Relaxed structures from a DFT study of B on Ga's site at the As core of the 30° Shockley partial in GaAs (F-43m)

They can include metastable forms and reference structures, such as a clean host or a free molecule. Learned potentials proposed many of the starting structures, and made any amorphous part.

The defect in the dipole's cell (As288BGa287), relaxed in r2SCAN:
576
Lattice="21.4436 -19.6645 0.9696 20.3312 19.6645 -0.8532 0 0 16.0337" pbc="T T T"
As 12.494 9.388 -0.354
Ga 28.724 10.227 -0.285
As 17.195 6.131 -0.182
As 24.152 6.121 -0.152
Ga 26.458 6.937 -0.205
As 19.491 9.394 -0.162
As 26.429 9.39 -0.208
Ga 14.827 10.205 -0.23
Ga 21.808 10.208 -0.156
As 14.856 12.668 -0.203
As 21.912 2.85 -0.072
Ga 17.263 3.683 -0.116
Ga 24.218 3.668 -0.098
Ga 19.516 6.941 -0.149
As 21.812 12.663 -0.12
Ga 17.188 13.484 -0.13
Ga 24.122 13.48 -0.147
As 24.15 15.935 -0.071
Ga 22.019 0.398 0.042
As 17.256 15.941 -0.044
Ga 19.588 16.777 -0.016
Ga 15.146 0.426 0.099
Ga 26.86 -2.862 0.236
Ga 12.961 -2.852 0.32
As 12.845 -0.36 0.341
As 29.297 -6.946 0.403
As 31.644 -3.59 0.396
Ga 10.729 -6.298 0.472
Ga 31.625 -6.073 0.497
As 10.758 -3.888 0.482
As 8.395 -7.002 0.597
Ga 6.115 -2.902 0.721
Ga 34.001 -2.81 0.862
As 6.206 -0.434 0.89
Ga 3.953 0.438 0.988
As 41.232 -0.424 1.103
Ga 38.941 0.413 1.162
As 4.232 2.885 1.21
As 34.165 -0.367 1.281
Ga 6.59 3.686 1.269
As 6.643 6.142 1.373
Ga 34.49 3.747 1.506
As 34.526 6.191 1.536
Ga 8.995 6.909 1.56
Ga 11.331 10.246 1.619
As 11.465 2.511 1.733
As 32.191 2.993 1.675
As 13.665 6.069 1.725
Ga 29.909 6.995 1.672
As 29.892 9.436 1.694
As 9.786 -0.52 1.772
Ga 13.716 3.594 1.811
Ga 27.679 3.676 1.85
As 27.622 6.133 1.79
Ga 15.997 6.913 1.806
As 15.992 9.378 1.786
As 22.969 9.395 1.843
Ga 18.319 10.201 1.839
Ga 25.28 10.213 1.805
As 25.281 12.669 1.836
As 18.435 2.859 1.911
As 25.382 2.853 1.91
Ga 20.748 3.672 1.92
As 20.683 6.125 1.862
Ga 22.996 6.94 1.853
As 18.339 12.661 1.876
Ga 20.66 13.484 1.895
As 23.212 -0.421 2.046
As 30.042 -0.412 1.954
B 11.704 0.356 1.992
Ga 25.516 0.399 2.008
As 20.715 15.941 1.979
Ga 23.032 16.774 1.961
As 16.277 -0.414 2.107
Ga 18.575 0.411 2.066
As 18.733 -16.787 2.21
Ga 21.045 -15.957 2.178
As 21.039 -3.685 2.187
Ga 16.406 -2.866 2.211
Ga 23.353 -2.872 2.19
As 21.106 -13.501 2.252
Ga 16.497 -12.665 2.312
Ga 23.427 -12.684 2.263
As 16.499 -10.213 2.333
As 23.449 -10.227 2.29
Ga 18.809 -9.402 2.29
Ga 25.775 -9.416 2.334
As 25.767 -6.959 2.306
As 18.786 -6.95 2.271
Ga 14.153 -6.155 2.348
Ga 21.099 -6.138 2.255
As 14.115 -3.701 2.294
As 28.052 -3.684 2.284
Ga 30.373 -2.825 2.321
Ga 28.095 -6.141 2.379
Ga 9.603 -2.944 2.41
Ga 32.17 0.652 2.377
As 30.455 -10.276 2.486
Ga 11.876 -9.439 2.466
As 11.861 -6.996 2.495
As 32.795 -6.941 2.537
Ga 7.255 -6.172 2.615
As 7.29 -3.717 2.668
Ga 35.137 -6.154 2.758
As 35.193 -3.695 2.844
Ga 7.59 0.431 2.758
Ga 37.549 -2.89 2.939
As 2.846 -0.425 2.979
Ga 0.559 0.422 3.038
As 37.794 -0.436 3.149
Ga 35.51 0.366 3.246
As 7.809 2.84 3.267
As 35.618 2.856 3.461
Ga 10.206 3.51 3.592
As 10.184 6.014 3.576
Ga 33.379 6.99 3.561
As 12.496 9.392 3.648
Ga 31.084 3.845 3.69
As 31.05 6.261 3.68
Ga 12.493 6.915 3.697
Ga 28.738 10.227 3.717
As 28.841 2.858 3.842
As 17.189 6.123 3.826
Ga 26.466 6.948 3.8
As 19.491 9.393 3.845
As 26.434 9.401 3.798
Ga 14.826 10.213 3.776
As 14.848 12.677 3.806
As 12.588 -0.344 3.908
As 14.934 2.855 3.851
As 21.917 2.853 3.934
Ga 17.259 3.671 3.897
Ga 24.22 3.669 3.909
As 24.16 6.124 3.854
Ga 19.512 6.938 3.858
Ga 21.81 10.211 3.851
As 21.822 12.668 3.885
Ga 17.18 13.486 3.882
Ga 24.137 13.491 3.857
As 24.193 15.951 3.93
Ga 14.979 0.414 4.023
Ga 22.055 0.402 4.042
Ga 28.911 0.377 3.979
As 17.238 15.942 3.975
Ga 19.566 16.775 3.996
As 19.758 -0.417 4.061
As 26.625 -0.426 4.057
As 22.189 -16.781 4.176
Ga 17.579 -15.961 4.232
Ga 24.519 -15.952 4.188
As 17.572 -3.686 4.213
As 24.528 -3.693 4.219
Ga 19.874 -2.869 4.181
Ga 12.905 -2.811 4.229
As 17.638 -13.501 4.299
As 24.586 -13.497 4.271
Ga 19.949 -12.681 4.265
Ga 26.919 -12.688 4.334
As 19.963 -10.224 4.292
Ga 22.28 -9.41 4.29
As 15.324 -6.956 4.336
As 22.263 -6.955 4.27
Ga 17.629 -6.137 4.276
Ga 24.585 -6.146 4.295
Ga 26.848 -2.87 4.253
As 13.049 -10.238 4.437
As 26.952 -10.226 4.353
Ga 15.347 -9.406 4.35
As 29.301 -6.943 4.409
As 31.661 -3.588 4.401
Ga 29.29 -9.419 4.461
Ga 10.673 -6.136 4.485
Ga 31.631 -6.072 4.502
As 10.637 -3.656 4.501
As 8.387 -6.987 4.604
Ga 6.181 -2.888 4.718
As 6.442 -0.427 4.808
Ga 34.042 -2.847 4.855
Ga 4.107 0.419 4.936
Ga 32.255 0.647 4.862
As 41.16 -0.424 5.13
Ga 38.871 0.417 5.204
As 4.256 2.875 5.206
As 34.381 -0.432 5.276
Ga 6.602 3.678 5.269
As 6.652 6.136 5.367
Ga 34.511 3.753 5.486
As 34.534 6.195 5.545
Ga 9.003 6.896 5.543
As 32.229 2.974 5.638
Ga 11.331 10.247 5.624
As 11.388 2.795 5.722
As 13.68 6.113 5.736
Ga 29.903 7.006 5.709
As 29.89 9.444 5.713
Ga 13.728 3.652 5.819
Ga 27.67 3.68 5.828
As 27.617 6.137 5.798
Ga 16.011 6.935 5.815
As 16 9.394 5.791
Ga 18.327 10.208 5.846
Ga 25.27 10.196 5.814
As 25.258 12.646 5.85
As 30.241 -0.355 5.949
As 18.435 2.857 5.917
As 25.374 2.852 5.92
Ga 20.748 3.668 5.927
As 20.68 6.121 5.868
Ga 22.993 6.932 5.858
As 22.96 9.385 5.851
As 18.346 12.665 5.88
Ga 20.666 13.487 5.897
As 16.243 -0.414 6.015
Ga 18.552 0.407 6.019
Ga 25.478 0.398 6.048
As 20.724 15.944 5.975
Ga 23.04 16.783 5.951
As 23.186 -0.425 6.075
Ga 11.601 0.379 6.148
As 18.718 -16.784 6.223
Ga 21.034 -15.953 6.19
As 14.089 -3.662 6.234
As 21.034 -3.685 6.203
Ga 16.391 -2.861 6.195
Ga 23.346 -2.875 6.204
As 21.101 -13.497 6.263
Ga 16.502 -12.661 6.319
Ga 23.422 -12.676 6.274
As 16.501 -10.21 6.348
As 23.45 -10.22 6.299
Ga 18.81 -9.4 6.302
Ga 25.777 -9.408 6.344
As 18.783 -6.948 6.286
As 25.775 -6.95 6.315
Ga 14.147 -6.127 6.324
Ga 21.096 -6.138 6.269
As 28.075 -3.665 6.289
Ga 30.401 -2.788 6.32
Ga 11.876 -9.44 6.44
As 11.863 -6.997 6.433
Ga 28.106 -6.128 6.385
As 30.459 -10.284 6.484
As 32.792 -6.94 6.546
Ga 7.227 -6.212 6.633
Ga 9.517 -3.003 6.623
As 7.223 -3.773 6.713
Ga 35.132 -6.151 6.777
As 35.178 -3.691 6.88
As 2.883 -0.415 6.915
Ga 37.53 -2.878 6.96
Ga 0.59 0.422 6.993
Ga 7.346 0.433 6.95
As 9.513 -0.61 7.232
As 37.712 -0.418 7.204
Ga 35.415 0.444 7.336
As 7.76 2.851 7.295
As 35.602 2.903 7.482
Ga 10.148 3.601 7.64
As 10.159 6.078 7.608
Ga 33.371 6.997 7.567
Ga 31.085 3.727 7.676
As 31.07 6.181 7.677
Ga 12.492 6.933 7.71
As 12.497 9.405 7.658
Ga 28.722 10.223 7.729
As 28.813 2.882 7.84
As 17.197 6.134 7.835
Ga 26.457 6.933 7.811
As 26.426 9.385 7.807
Ga 14.832 10.215 7.785
As 14.859 12.676 7.812
Ga 28.996 0.436 7.914
As 21.909 2.849 7.945
As 14.947 2.854 7.853
Ga 17.259 3.684 7.899
Ga 24.216 3.666 7.919
As 24.15 6.119 7.865
Ga 19.518 6.941 7.866
As 19.49 9.395 7.854
Ga 21.807 10.206 7.86
As 21.807 12.661 7.896
Ga 17.191 13.489 7.886
Ga 24.116 13.477 7.867
As 24.139 15.931 7.943
As 26.694 -0.414 8.035
Ga 15.194 0.412 8.049
As 17.257 15.945 7.972
Ga 19.588 16.779 7.999
As 12.943 -0.449 8.082
As 19.695 -0.413 8.065
Ga 22.005 0.396 8.054
As 22.197 -16.782 8.174
Ga 17.58 -15.954 8.249
Ga 24.525 -15.954 8.186
As 17.544 -3.676 8.216
As 24.536 -3.686 8.227
Ga 19.851 -2.863 8.188
As 17.637 -13.494 8.313
As 24.591 -13.499 8.27
Ga 19.948 -12.678 8.277
Ga 26.926 -12.696 8.336
As 19.966 -10.221 8.303
Ga 22.283 -9.407 8.301
As 22.268 -6.952 8.28
As 15.298 -6.935 8.337
Ga 17.609 -6.129 8.284
Ga 24.59 -6.141 8.303
Ga 12.98 -2.906 8.279
Ga 26.859 -2.863 8.254
As 13.026 -10.215 8.446
As 26.954 -10.233 8.358
Ga 15.33 -9.393 8.354
As 29.299 -6.948 8.416
As 31.645 -3.59 8.412
Ga 29.291 -9.425 8.463
Ga 10.727 -6.302 8.483
Ga 31.626 -6.073 8.512
As 10.755 -3.893 8.486
As 8.391 -7.007 8.611
Ga 6.101 -2.901 8.736
Ga 34.002 -2.809 8.879
As 6.142 -0.428 8.882
Ga 3.906 0.443 8.989
As 41.233 -0.422 9.119
Ga 38.941 0.413 9.179
As 4.223 2.885 9.225
As 34.167 -0.366 9.298
Ga 6.583 3.687 9.289
As 6.64 6.143 9.39
Ga 34.49 3.749 9.524
As 34.526 6.193 9.553
Ga 8.985 6.927 9.577
Ga 11.332 10.252 9.636
As 11.431 2.812 9.702
As 32.191 2.994 9.692
As 13.692 6.133 9.74
Ga 29.907 6.995 9.689
As 29.89 9.435 9.71
As 9.583 -0.619 9.764
Ga 13.746 3.678 9.816
As 27.621 6.131 9.807
Ga 16.02 6.948 9.824
As 16.003 9.404 9.803
Ga 25.272 10.2 9.821
As 18.429 2.858 9.927
As 25.379 2.851 9.927
Ga 20.742 3.67 9.937
Ga 27.677 3.674 9.867
As 20.68 6.122 9.879
Ga 22.993 6.934 9.87
As 22.962 9.387 9.86
Ga 18.329 10.214 9.856
As 18.343 12.67 9.893
As 25.264 12.652 9.852
Ga 20.663 13.488 9.912
As 30.043 -0.412 9.971
Ga 25.505 0.397 10.025
As 20.715 15.944 9.997
Ga 23.03 16.775 9.978
As 16.258 -0.411 10.117
As 23.197 -0.421 10.063
Ga 11.765 0.397 10.06
Ga 18.558 0.409 10.079
As 18.733 -16.786 10.227
Ga 21.045 -15.956 10.195
As 21.029 -3.681 10.204
Ga 16.398 -2.861 10.226
Ga 23.345 -2.871 10.207
As 21.108 -13.5 10.269
Ga 16.494 -12.656 10.33
Ga 23.429 -12.684 10.28
As 23.451 -10.227 10.307
Ga 18.805 -9.396 10.307
As 25.768 -6.96 10.324
As 18.778 -6.943 10.288
Ga 21.093 -6.134 10.273
As 14.104 -3.689 10.309
As 28.053 -3.687 10.302
Ga 30.374 -2.826 10.338
As 16.493 -10.201 10.351
Ga 25.777 -9.417 10.352
Ga 14.148 -6.143 10.362
Ga 28.097 -6.146 10.396
Ga 9.557 -3.006 10.418
Ga 32.171 0.653 10.393
As 30.454 -10.263 10.503
Ga 11.873 -9.436 10.483
As 11.857 -6.992 10.51
As 32.796 -6.936 10.554
Ga 7.234 -6.201 10.63
As 7.253 -3.757 10.684
Ga 35.138 -6.15 10.775
Ga 7.502 0.413 10.764
As 35.195 -3.692 10.862
Ga 37.552 -2.888 10.957
As 2.843 -0.425 11.002
Ga 0.558 0.421 11.059
As 37.798 -0.435 11.168
Ga 35.513 0.367 11.264
As 7.801 2.826 11.28
As 35.619 2.857 11.478
Ga 10.174 3.584 11.631
As 10.169 6.067 11.615
Ga 33.378 6.994 11.578
Ga 31.084 3.846 11.707
As 31.05 6.262 11.697
Ga 12.497 6.93 11.72
As 12.498 9.404 11.669
Ga 28.736 10.223 11.735
As 17.191 6.127 11.844
Ga 26.464 6.945 11.817
As 26.433 9.398 11.815
Ga 14.829 10.221 11.796
As 14.85 12.683 11.825
As 14.927 2.857 11.863
As 28.841 2.858 11.858
Ga 17.252 3.674 11.911
Ga 24.217 3.667 11.926
As 24.158 6.122 11.872
Ga 19.514 6.939 11.876
As 19.492 9.394 11.862
Ga 21.81 10.21 11.869
As 21.82 12.667 11.903
Ga 17.183 13.49 11.901
Ga 24.134 13.486 11.875
As 24.188 15.946 11.949
Ga 28.91 0.376 11.994
As 21.912 2.852 11.951
As 17.24 15.946 11.994
Ga 19.57 16.777 12.017
As 19.734 -0.414 12.087
As 26.622 -0.427 12.071
Ga 15.05 0.413 12.1
Ga 22.038 0.4 12.062
As 22.188 -16.782 12.193
Ga 17.58 -15.96 12.249
Ga 24.517 -15.953 12.206
As 17.561 -3.679 12.233
As 24.526 -3.693 12.234
Ga 19.865 -2.864 12.201
As 12.73 -0.427 12.216
As 17.638 -13.498 12.314
As 24.587 -13.498 12.289
Ga 19.949 -12.68 12.281
As 19.962 -10.222 12.307
Ga 22.28 -9.409 12.306
As 22.262 -6.954 12.285
Ga 17.62 -6.131 12.296
Ga 24.584 -6.146 12.311
Ga 12.936 -2.872 12.31
Ga 26.846 -2.872 12.268
Ga 26.92 -12.689 12.355
As 26.953 -10.228 12.372
Ga 15.341 -9.391 12.371
As 15.312 -6.937 12.363
As 29.302 -6.945 12.43
As 31.661 -3.589 12.418
As 13.047 -10.234 12.455
Ga 29.291 -9.421 12.486
Ga 10.668 -6.134 12.502
Ga 31.632 -6.073 12.521
As 10.634 -3.653 12.514
As 8.384 -6.992 12.619
Ga 6.176 -2.903 12.738
As 6.434 -0.442 12.842
Ga 34.042 -2.847 12.873
Ga 32.256 0.647 12.878
Ga 4.106 0.414 12.964
As 41.168 -0.423 13.156
Ga 38.877 0.416 13.225
As 4.256 2.871 13.224
As 34.381 -0.433 13.293
Ga 6.605 3.671 13.282
As 6.652 6.13 13.389
Ga 34.511 3.753 13.502
As 34.534 6.195 13.561
Ga 8.999 6.896 13.595
Ga 11.331 10.244 13.649
As 11.394 2.785 13.734
As 32.229 2.974 13.655
Ga 29.903 7.006 13.727
As 29.89 9.445 13.732
Ga 13.726 3.654 13.833
Ga 27.67 3.681 13.845
As 13.679 6.115 13.755
As 27.617 6.138 13.816
Ga 16.011 6.937 13.832
As 16 9.395 13.809
Ga 25.272 10.198 13.831
As 18.433 2.857 13.934
As 25.374 2.852 13.936
Ga 20.746 3.668 13.944
As 20.681 6.121 13.887
Ga 22.994 6.933 13.876
As 22.962 9.387 13.869
Ga 18.327 10.209 13.864
As 25.262 12.649 13.868
As 18.347 12.665 13.898
Ga 20.668 13.488 13.916
As 30.241 -0.355 13.964
As 20.727 15.945 13.995
Ga 23.046 16.782 13.973
As 16.243 -0.413 14.107
As 23.185 -0.424 14.089
Ga 18.552 0.408 14.072
Ga 25.477 0.398 14.062
As 18.72 -16.784 14.24
Ga 21.036 -15.955 14.208
As 21.033 -3.685 14.218
Ga 16.395 -2.862 14.228
Ga 23.346 -2.874 14.219
As 21.102 -13.498 14.279
Ga 16.502 -12.661 14.334
Ga 23.422 -12.677 14.291
As 23.45 -10.221 14.315
Ga 18.809 -9.4 14.317
As 25.775 -6.95 14.331
As 18.782 -6.947 14.301
Ga 21.095 -6.138 14.284
As 14.092 -3.66 14.323
As 28.075 -3.665 14.305
Ga 30.401 -2.788 14.336
Ga 11.64 0.397 14.316
As 16.5 -10.209 14.362
Ga 25.778 -9.409 14.362
Ga 14.145 -6.125 14.374
Ga 28.106 -6.127 14.403
As 30.458 -10.284 14.519
Ga 11.875 -9.436 14.459
As 11.86 -6.992 14.454
As 32.792 -6.942 14.567
Ga 7.233 -6.21 14.65
Ga 9.534 -2.995 14.648
As 7.236 -3.768 14.73
Ga 35.131 -6.152 14.797
As 35.178 -3.691 14.898
Ga 37.53 -2.879 14.978
As 2.904 -0.417 14.951
Ga 0.606 0.42 15.021
Ga 7.371 0.43 14.975
As 37.711 -0.418 15.222
As 9.549 -0.596 15.277
As 7.768 2.843 15.312
Ga 35.414 0.443 15.352
As 35.602 2.902 15.498
As 10.168 6.016 15.649
Ga 33.371 6.996 15.584
Ga 10.176 3.509 15.7
Ga 31.086 3.727 15.692
As 31.07 6.18 15.694
Ga 12.484 6.91 15.736
Ga 28.998 0.437 15.929
As 14.949 2.858 15.87
As 28.813 2.882 15.856
As 26.696 -0.413 16.049
As 19.715 -0.416 16.095
As 22.2 -16.783 16.193
Ga 24.529 -15.957 16.205
As 17.555 -3.682 16.239
As 24.538 -3.686 16.241
Ga 19.861 -2.867 16.209
Ga 17.58 -15.956 16.265
As 17.637 -13.497 16.326
As 24.59 -13.501 16.289
Ga 19.949 -12.679 16.293
As 19.967 -10.223 16.317
Ga 22.284 -9.408 16.316
As 22.269 -6.953 16.294
Ga 17.616 -6.135 16.304
Ga 24.591 -6.141 16.318
Ga 26.925 -12.699 16.355
As 26.953 -10.234 16.376
Ga 15.334 -9.404 16.374
As 15.307 -6.95 16.364
As 13.027 -10.217 16.462
Ga 29.288 -9.422 16.488
